Calculated properties

An O atom (in C6H13O3V; bonded to V) of the adsorbed product of the step O-VO(OiPr)2* + H → O-VO(OiPr)(OCMe2)* + H2 (earlier: VO(OiPr)3 binds at O-H and loses OiPr as iPrOH) on (101) surface of α-cristobalite SiO2 with a single-silanol density of 4.9 nm⁻² (adsorbed at a surface density of 0.61 × 10¹⁴ per cm²) was studied in r2SCAN+rVV10 (remark: the product may have lower forms), where its interatomic distance between bonded O and V atoms equals 1.59 Å and its vertical distance above the highest heavy atom of the adsorbate-free surface equals 2.1 Å.